ωB97M-V/SMD//B3LYP-D4 run on breaking of the Hf-O bond by H3PO4(aq) in hafnium silicate modeled as the cluster Hf(OH)3-OSi(OH)3, 3 further explicit waters, etchant at 1 mol/L, a path on which the metal first binds the new group (remark: this method missed its lab check; the change with temperature is unreliable; the metal has fewer neighbors than in many solids, so may react far more easily than its film; the metal may hold too few waters; ωB97M-V's barriers on metals are below measured ones; forms with a further bridge, which can be much lower, were left out) finished: common logarithm of the transition-state theory (TST) rate per bond per second in 1 molar etchant at 80 °C = 3.5, common logarithm of the transition-state theory (TST) rate per bond per second in 1 molar etchant at 160 °C = 5.1
ωB97M-V/C-PCM//B3LYP-D4 run on Ge–Ge bond breaking in Ge(GeH3)2(OH)–GeH3 by neutral HF accompanied by H3O⁺ in aqueous medium, a molecular model of germanium, 3 further explicit waters, etchant at 1 mol/L, its parts already together, associative path (remark: this method missed its lab check; the change with temperature is unreliable; ωB97M-V's barriers for Ge and SiGe are far above those from measured etch rates) finished: log10 k (Eyring, per bond, k in s⁻¹, 80 °C, 1 M preassociated etchant) = -13.8
r2SCAN-D4/SMD//B3LYP-D4 run on the aqueous oxidation of the Si-Si bond of Si(SiH3)(OH)2-SiH3 (a cluster model of silicon) by H2O2, no further explicit waters, etchant at 1 mol/L, one-step oxidation (remark: this method missed its lab check; the change with temperature is unreliable) finished: common logarithm of the transition-state theory (TST) rate per bond per second in 1 molar etchant at 80 °C = 1.4
r2SCAN-D4/SMD//B3LYP-D4 run on the aqueous cleavage of the Si-O bond of Si(OH)3-OSi(NH2)3 (a cluster model of silicon oxynitride) by water, 3 further explicit waters, in pure water, associative path (remark: this method missed its lab check; the change with temperature is unreliable) finished: log10 of the pseudo-first-order Eyring rate constant per bond in s⁻¹ at 80 °C in pure water = 2.5, log10 of the pseudo-first-order Eyring rate constant per bond in s⁻¹ at 160 °C in pure water = 2.5
LC-ωPBE-D3(BJ)/SMD//B3LYP-D4 run on Si–O bond cleavage by aqueous OH⁻ in the low-k organosilicate cluster model Si(CH3)(OH)2-OSiH3, 4 further explicit waters, etchant at 1 mol/L, associative path (remark: this method missed its lab check; the change with temperature is unreliable) finished: common logarithm of the transition-state theory (TST) rate per bond per second in 1 molar etchant at 80 °C = 2.6
LC-ωPBE-D3(BJ)/SMD//B3LYP-D4 run on the aqueous cleavage of the Si-N bond of Si(CH3)(OH)2-NHSiH3 (a cluster model of SiCN) by OH⁻ with N(CH3)4⁺, 3 further explicit waters, etchant at 1 mol/L, its parts already together, associative path (remark: this method missed its lab check; the change with temperature is unreliable; ωB97M-V's Si-N barriers are far below those from measured etch rates) finished: log10 k (Eyring, per bond, k in s⁻¹, 80 °C, 1 M preassociated etchant) = 1.3
LC-ωPBE-D3(BJ)/SMD//B3LYP-D4 run on OH⁻ attack on a HfF3-OHf(OH)3 cluster representing HfO2 with Hf–O bond rupture in aqueous medium, 3 further explicit waters, etchant at 1 mol/L, hydrolysis (remark: this method missed its lab check; the change with temperature is unreliable; the metal has fewer neighbors than in many solids, so may react far more easily than its film; the metal may hold too few waters; ωB97M-V's barriers on metals are below measured ones; forms with a further bridge, which can be much lower, were left out) finished: common logarithm of the transition-state theory (TST) rate per bond per second in 1 molar etchant at 80 °C = 2.6
ωB97M-V/C-PCM//B3LYP-D4 run on the aqueous cleavage of the Si-O bond of Si(CH3)2-O in the ring Si(CH3)2O(SiH2O)2 (a cluster model of a low-k organosilicate) by HF with H3O⁺, 3 further explicit waters, etchant at 1 mol/L, its parts already together, direct path with no adduct (remark: this method missed its lab check; the change with temperature is unreliable) finished: log10 k (Eyring, per bond, k in s⁻¹, 80 °C, 1 M preassociated etchant) = -3.0
r2SCAN-D4/SMD//B3LYP-D4 run on the aqueous cleavage of the Si-N bond of Si(NH2)(OH)2-N(SiH3)2 (a cluster model of silicon nitride) by H2F3⁻, 3 further explicit waters, etchant at 1 mol/L, associative path (remark: this method missed its lab check; the change with temperature is unreliable; probably overstates the barrier, as another protonated group would leave first; ωB97M-V's Si-N barriers are far below those from measured etch rates) finished: common logarithm of the transition-state theory (TST) rate per bond per second in 1 molar etchant at 80 °C = 8.6
LC-ωPBE-D3(BJ)/SMD//B3LYP-D4 run on neutral aqueous hydrolysis of SiF3–OSi(OH)3 (a cluster mimicking SiO2) at the Si–O bond, 2 further explicit waters, in pure water, associative path (remark: this method missed its lab check; the change with temperature is unreliable) finished: log10 of the pseudo-first-order Eyring rate constant per bond in s⁻¹ at 80 °C in pure water = 5.6, log10 of the pseudo-first-order Eyring rate constant per bond in s⁻¹ at 160 °C in pure water = 5.2
PBE0-D3(BJ)/SMD//B3LYP-D4 run on the aqueous cleavage of the Sn-O bond of Sn(CH3)(OH)2-OSn(OH)2CH3 (a cluster model of a tin-oxo resist) by HF with H3O⁺, 3 further explicit waters, etchant at 1 mol/L, its parts already together, a path on which the metal first binds the new group (remark: this method missed its lab check; the change with temperature is unreliable; the metal has fewer neighbors than in many solids, so may react far more easily than its film; the metal may hold too few waters; ωB97M-V's barriers on metals are below measured ones; forms with a further bridge, which can be much lower, were left out) finished: log10 k (Eyring, per bond, k in s⁻¹, 80 °C, 1 M preassociated etchant) = 7.5
r2SCAN-D4/SMD//B3LYP-D4 run on acid hydrolysis of the Ge–O bond in Ge(OH)F2-OSiH3 (a cluster model of SiGe oxide) with aqueous H3O⁺, 3 further explicit waters, etchant at 1 mol/L, associative path (remark: this method missed its lab check; the change with temperature is unreliable; probably too high, as the hydronium must stay beside the bond) finished: common logarithm of the transition-state theory (TST) rate per bond per second in 1 molar etchant at 80 °C = 4.4, common logarithm of the transition-state theory (TST) rate per bond per second in 1 molar etchant at 160 °C = 4.0
ωB97M-V/C-PCM//B3LYP-D4 run on Si–O bond cleavage by aqueous H2PO4⁻ in the low-k organosilicate cluster model Si(CH3)2(OH)-OSi(OH)3, 3 further explicit waters, etchant at 1 mol/L, associative path (remark: this method missed its lab check; the change with temperature is unreliable; a lower path may exist) finished: common logarithm of the transition-state theory (TST) rate per bond per second in 1 molar etchant at 80 °C = -4.5, common logarithm of the transition-state theory (TST) rate per bond per second in 1 molar etchant at 160 °C = -2.3
PBE0-D3(BJ)/SMD//B3LYP-D4 run on Si-N bond scission by aqueous H3PO4 in Si(OH)3-NH2 (a model cluster for Si3N4), 6 further explicit waters, etchant at 1 mol/L, associative path (remark: this method missed its lab check; the change with temperature is unreliable; ωB97M-V's Si-N barriers are far below those from measured etch rates) finished: common logarithm of the transition-state theory (TST) rate per bond per second in 1 molar etchant at 80 °C = 8.7, common logarithm of the transition-state theory (TST) rate per bond per second in 1 molar etchant at 160 °C = 9.2
DLPNO-CCSD(T)/CBS//B3LYP-D4 plus ωB97M-V/SMD solvation run on the aqueous oxidation of the Si-Si bond of SiH(OH)2-SiH3 (a cluster model of silicon) by H2O2 with NH3, 3 further explicit waters, etchant at 1 mol/L, its parts already together, multistep oxidation (remark: this method missed its lab check; the change with temperature is unreliable) finished: log10 k (Eyring, per bond, k in s⁻¹, 80 °C, 1 M preassociated etchant) = 4.0
PBE0-D3(BJ)/SMD//B3LYP-D4 run on HF2⁻ attack on a TaO(OH)2-OTaO(OH)2 cluster representing Ta2O5 with Ta–O bond rupture in aqueous medium, 4 further explicit waters, etchant at 1 mol/L, a path on which the metal first binds the new group (remark: this method missed its lab check; the change with temperature is unreliable; the metal has fewer neighbors than in many solids, so may react far more easily than its film; the metal may hold too few waters; ωB97M-V's barriers on metals are below measured ones; forms with a further bridge, which can be much lower, were left out) finished: common logarithm of the transition-state theory (TST) rate per bond per second in 1 molar etchant at 80 °C = 5.1
ωB97M-V/C-PCM//B3LYP-D4 run on aq. H2O2 oxidation of In(OH)2(H2O)-PH2 (In-P bond, InP cluster model), 2 further explicit waters, etchant at 1 mol/L, multistep oxidation (remark: this method missed its lab check; the change with temperature is unreliable; B3LYP-D4 and ωB97M-V disagree, so the saddle may be misplaced; probably too high, as this functional overestimates saddles with a long O-O bond; the metal has fewer neighbors than in many solids, so may react far more easily than its film; the metal may hold too few waters; ωB97M-V's barriers on metals are below measured ones) finished: common logarithm of the transition-state theory (TST) rate per bond per second in 1 molar etchant at 80 °C = -5.8
r2SCAN-D4/SMD//B3LYP-D4 run on neutral aqueous hydrolysis of GaF2(H2O)–NHGa(OH)2(H2O) (a cluster mimicking GaN) at the Ga–N bond, 3 further explicit waters, in pure water, hydrolysis (remark: this method missed its lab check; the change with temperature is unreliable; the metal has fewer neighbors than in many solids, so may react far more easily than its film; the metal may hold too few waters; ωB97M-V's barriers on metals are below measured ones; forms with a further bridge, which can be much lower, were left out) finished: log10 of the pseudo-first-order Eyring rate constant per bond in s⁻¹ at 80 °C in pure water = 4.2, log10 of the pseudo-first-order Eyring rate constant per bond in s⁻¹ at 160 °C in pure water = 5.4
r2SCAN-D4/SMD//B3LYP-D4 run on NH2O⁻ attack on a Si(OSiH3)3-OH cluster representing SiO2 with Si–O bond rupture in aqueous medium, 3 further explicit waters, etchant at 1 mol/L, associative path (remark: this method missed its lab check; the change with temperature is unreliable) finished: common logarithm of the transition-state theory (TST) rate per bond per second in 1 molar etchant at 80 °C = -0.3
ωB97M-V/C-PCM//B3LYP-D4 run on F⁻ attack on Si(OH)3-CH2Si(OH)3 (a cluster representing SiC or SiCO) with Si–C cleavage in water, 3 further explicit waters, etchant at 1 mol/L, associative path (remark: this method missed its lab check; the change with temperature is unreliable) finished: common logarithm of the transition-state theory (TST) rate per bond per second in 1 molar etchant at 80 °C = -6.2
ωB97M-V/C-PCM//B3LYP-D4 run on HF-mediated Zr–O bond scission in the ZrO2 model cluster Zr(OH)2F-OZr(OH)3 in water, 3 further explicit waters, etchant at 1 mol/L, a path on which the metal first binds the new group (remark: this method missed its lab check; the change with temperature is unreliable; the metal has fewer neighbors than in many solids, so may react far more easily than its film; the metal may hold too few waters; ωB97M-V's barriers on metals are below measured ones; forms with a further bridge, which can be much lower, were left out) finished: common logarithm of the transition-state theory (TST) rate per bond per second in 1 molar etchant at 80 °C = 3.1
PBE0-D3(BJ)/SMD//B3LYP-D4 run on HF-mediated Mo–O bond scission in the MoO3 model cluster MoO2(OH)-OMoO2OH in water, 3 further explicit waters, etchant at 1 mol/L, a path on which the metal first binds the new group (remark: this method missed its lab check; the metal has fewer neighbors than in many solids, so may react far more easily than its film; the metal may hold too few waters; ωB97M-V's barriers on metals are below measured ones; forms with a further bridge, which can be much lower, were left out) finished: common logarithm of the transition-state theory (TST) rate per bond per second in 1 molar etchant at 25 °C = 6.0
PBE0-D3(BJ)/SMD//B3LYP-D4 run on neutral aqueous hydrolysis of InCl2(H2O)–NHIn(OH)2(H2O) (a cluster mimicking InN) at the In–N bond, 3 further explicit waters, in pure water, hydrolysis (remark: this method missed its lab check; the change with temperature is unreliable; the metal has fewer neighbors than in many solids, so may react far more easily than its film; the metal may hold too few waters; ωB97M-V's barriers on metals are below measured ones; forms with a further bridge, which can be much lower, were left out) finished: log10 of the pseudo-first-order Eyring rate constant per bond in s⁻¹ at 80 °C in pure water = 3.3, log10 of the pseudo-first-order Eyring rate constant per bond in s⁻¹ at 160 °C in pure water = 4.5
LC-ωPBE-D3(BJ)/SMD//B3LYP-D4 run on the aqueous cleavage of the Si-N bond of SiCl(OH)2-NHSiH3 (a cluster model of nitride with leftover Cl) by F⁻, 3 further explicit waters, etchant at 1 mol/L, associative path (remark: this method missed its lab check; the change with temperature is unreliable; ωB97M-V's Si-N barriers are far below those from measured etch rates) finished: common logarithm of the transition-state theory (TST) rate per bond per second in 1 molar etchant at 80 °C = 0.2
r2SCAN-D4/SMD//B3LYP-D4 run on the aqueous cleavage of the Si-N bond of Si(NHSiH3)2(NH2)-NH2 (a cluster model of silicon nitride) by OH⁻ with N(CH3)4⁺, 3 further explicit waters, etchant at 1 mol/L, its parts already together, associative path (remark: this method missed its lab check; the change with temperature is unreliable; ωB97M-V's Si-N barriers are far below those from measured etch rates) finished: log10 k (Eyring, per bond, k in s⁻¹, 80 °C, 1 M preassociated etchant) = 3.7
r2SCAN-D4/SMD//B3LYP-D4 run on acidic Ge–O hydrolysis (cluster: Ge(OH)3-OGe(OH)3, model for: GeO2, etchant: aq. H3O⁺), 2 further explicit waters, etchant at 1 mol/L, associative path (remark: this method missed its lab check; the change with temperature is unreliable; probably too high, as the hydronium must stay beside the bond) finished: common logarithm of the transition-state theory (TST) rate per bond per second in 1 molar etchant at 80 °C = 5.7, common logarithm of the transition-state theory (TST) rate per bond per second in 1 molar etchant at 160 °C = 5.3
PBE0-D3(BJ)/SMD//B3LYP-D4 run on aqueous cleavage of the Ge-Si bond of GeH-Si at a corner of a ten-atom cage cut from silicon and capped with H, as on a (111) face, with Si elsewhere (a cluster model of SiGe) by OH⁻, 3 further explicit waters, etchant at 1 mol/L, direct path with no adduct (remark: this method missed its lab check; the change with temperature is unreliable; ωB97M-V's barriers for Ge and SiGe are far above those from measured etch rates) finished: common logarithm of the transition-state theory (TST) rate per bond per second in 1 molar etchant at 80 °C = -7.2
PBE0-D3(BJ)/SMD//B3LYP-D4 run on aqueous-phase reaction in which H2O2 oxidizes the Si-H bond of a Si(GeH3)(SiH3)2-H cluster used to model SiGe, 3 further explicit waters, etchant at 1 mol/L, multistep oxidation (remark: this method missed its lab check; the change with temperature is unreliable) finished: common logarithm of the transition-state theory (TST) rate per bond per second in 1 molar etchant at 80 °C = -8.0
r2SCAN-D4/SMD//B3LYP-D4 run on aqueous-phase scission of the Si-O linkage by H3PO4 in the Si(CH3)(OH)2-OSiH3 cluster representing a low-κ SiCOH dielectric, 4 further explicit waters, etchant at 1 mol/L, associative path (remark: this method missed its lab check; the change with temperature is unreliable) finished: common logarithm of the transition-state theory (TST) rate per bond per second in 1 molar etchant at 80 °C = 1.1, common logarithm of the transition-state theory (TST) rate per bond per second in 1 molar etchant at 160 °C = 1.2
r2SCAN-D4/SMD//B3LYP-D4 run on Si-N bond breaking by H2O (H3PO4-assisted, aqueous, Si3N4 cluster model Si(NH2)F2-N(SiH3)2), 3 further explicit waters, etchant at 1 mol/L, associative path (remark: this method missed its lab check; the change with temperature is unreliable; probably overstates the barrier, as another protonated group would leave first; another of the molecules may react from a side branch more easily; ωB97M-V's Si-N barriers are far below those from measured etch rates) finished: common logarithm of the transition-state theory (TST) rate per bond per second in 1 molar etchant at 80 °C = 6.6, common logarithm of the transition-state theory (TST) rate per bond per second in 1 molar etchant at 160 °C = 6.0
ωB97M-V/C-PCM//B3LYP-D4 run on HF2⁻ attack on a Si(OSiH3)F2-OSiH3 cluster representing SiO2 with Si–O bond rupture in aqueous medium, no further explicit waters, etchant at 1 mol/L, associative path (remark: this method missed its lab check; the change with temperature is unreliable; with so few waters the barrier may be far off) finished: common logarithm of the transition-state theory (TST) rate per bond per second in 1 molar etchant at 80 °C = 2.4
ωB97M-V/C-PCM//B3LYP-D4 run on the aqueous cleavage of the Sn-O bond of Sn(CH3)2(OH)-OSn(OH)2CH3 (a cluster model of a tin-oxo resist) by acid hydrolysis with H3O⁺, 3 further explicit waters, etchant at 1 mol/L, hydrolysis (remark: this method missed its lab check; the change with temperature is unreliable; rough, as its top isn't a saddle; the metal has fewer neighbors than in many solids, so may react far more easily than its film; the metal may hold too few waters; ωB97M-V's barriers on metals are below measured ones; forms with a further bridge, which can be much lower, were left out) finished: common logarithm of the transition-state theory (TST) rate per bond per second in 1 molar etchant at 80 °C = 6.9, common logarithm of the transition-state theory (TST) rate per bond per second in 1 molar etchant at 160 °C = 8.1